Simulation summary

1. Ag<sub>2</sub>GaInTe<sub>4</sub> (I-4): DFT (LDA) calculated density 6.205 g/cm^3, mean NN distance 2.663 angstrom, cell length a 6.277 angstrom, unit cell dimension c 12.37 angstrom, mean nearest-neighbour (NN) distance of indium for a coordination number of 4 2.783 angstrom, mean nearest-neighbour (NN) distance of gallium for a coordination number of 4 2.620 angstrom
2. Mo<sub>2</sub>NbO<sub>8</sub>Ta (P-1): DFT-PBE calculated density 7.527 g/cm^3, mean NN distance 2.033 angstrom, cell length a 5.071 angstrom, lattice parameter b 5.071 angstrom, unit cell dimension c 5.096 angstrom, mean nearest-neighbour (NN) distance of tantalum for a coordination number of 6 2.030 angstrom
3. Hf<sub>2</sub>O<sub>14</sub>SnTiY<sub>4</sub> (C2/m): DFT-r2SCAN calculated density 6.610 g/cm^3, mean NN distance 2.075 angstrom, cell length a 12.65 angstrom, lattice parameter b 7.322 angstrom, unit cell dimension c 7.314 angstrom, lattice angle β of the conventional cell 125.1 degrees
4. O<sub>4</sub>S<sub>3</sub>SeTh<sub>4</sub> (I4mm): DFT-r2SCAN calculated density 8.873 g/cm^3, mean NN distance 2.607 angstrom, cell length a 5.646 angstrom, unit cell dimension c 13.71 angstrom, mean nearest-neighbour (NN) distance of selenium for a coordination number of 13 3.204 angstrom, mean nearest-neighbour (NN) distance of sulfur for a coordination number of 13 3.192 angstrom